When Ti5VMn6 (Immm) is calculated with r²SCAN, the nearest neighbours (V–Mn) is 2.57 Å and the nearest neighbours (Ti–Mn) is 2.59 Å.
When RbSbSiS4 (P21/m) is calculated with r2SCAN+rVV10, the nearest neighbours (Si–S) is 2.06 Å, the nearest neighbours (Sb–S) is 2.52 Å and the nearest neighbours (Rb–S) is 3.30 Å.
We ran r²SCAN on HfTiNbPd (#99) and found that its nearest neighbours (Ti–Nb) is 2.79 Å, its nearest neighbours (Ti–Pd) is 2.82 Å and its nearest neighbours (Hf–Pd) is 2.85 Å.
When Cs2CdNiF6 (#225) is calculated with r2SCAN+U, the nearest neighbours (Ni–F) is 2.05 Å, the nearest neighbours (Cd–F) is 2.27 Å and the nearest neighbours (Cs–F) is 3.06 Å.
We ran r2SCAN+rVV10 on Au2SiTe3 (#9) and found that its nearest neighbours (Si–Te) is 2.50 Å and its nearest neighbours (Au–Te) is 2.64 Å.
When K2TlAs (#57) is calculated with r2SCAN+rVV10, the nearest neighbours (Tl–As) is 2.87 Å, the nearest neighbours (K–As) is 3.33 Å and the nearest neighbours (K–K) is 3.45 Å.
We ran r2SCAN+U on Sr2Cu5F14 (C2/c) and found that its nearest neighbours (Cu–F) is 1.87 Å and its nearest neighbours (Sr–F) is 2.50 Å.
We ran r2SCAN+rVV10 on C16H12N2S4 (#2) and found that its nearest neighbours (C–H) is 1.08 Å, its nearest neighbours (C–N) is 1.30 Å, its nearest neighbours (C–C) is 1.39 Å and its nearest neighbours (C–S) is 1.66 Å.
We ran r²SCAN on Co2Ir6Ga (#136) and found that its nearest neighbours (Ir–Ir) is 2.63 Å, its nearest neighbours (Co–Ir) is 2.64 Å and its nearest neighbours (Ir–Ga) is 2.66 Å.
We ran r2SCAN+U+rVV10 on NH4V3O7 (#2) and found that its nearest neighbours (N–H) is 1.02 Å and its nearest neighbours (V–O) is 1.61 Å.
We ran r2SCAN+U on Cs2TlMo3F12 (#12) and found that its nearest neighbours (Mo–F) is 2.02 Å, its nearest neighbours (Tl–F) is 2.79 Å and its nearest neighbours (Cs–F) is 2.94 Å.
We ran r²SCAN on FeRh2 (#8) and found that its nearest neighbours (Fe–Rh) is 2.56 Å and its nearest neighbours (Rh–Rh) is 2.63 Å.
When Sc2CrGa3 (#194) is calculated with r²SCAN, the nearest neighbours (Cr–Ga) is 2.60 Å and the nearest neighbours (Sc–Ga) is 2.96 Å.
We ran r2SCAN+rVV10 on PrTeI (#59) and found that its nearest neighbours (Pr–I) is 3.17 Å and its nearest neighbours (Pr–Te) is 3.25 Å.
We ran r2SCAN+rVV10 on C12H10N2S6 (P-1) and found that its nearest neighbours (C–H) is 1.09 Å, its nearest neighbours (C–N) is 1.16 Å, its nearest neighbours (C–C) is 1.35 Å and its nearest neighbours (C–S) is 1.73 Å.
When SrYbI2F2 (#99) is calculated with r2SCAN+rVV10, the nearest neighbours (Yb–F) is 2.41 Å, the nearest neighbours (Sr–F) is 2.47 Å, the nearest neighbours (Yb–I) is 3.29 Å and the nearest neighbours (Sr–I) is 3.35 Å.